DFT results

a Se vacancy with added H near the interface of amorphous HfO2 on monolayer WSe2 (within 1L WSe2, 1.6 Å away from interface no. 1) was studied in HSE06+D3(BJ) (remark: one site in one model; this method missed its lab check), where its trap level Et(0/-1) measured from EV of the WSe2 monolayer equals 1.09 eV and its trap level Et(-1/-2) measured from EV of the WSe2 monolayer equals 1.73 eV.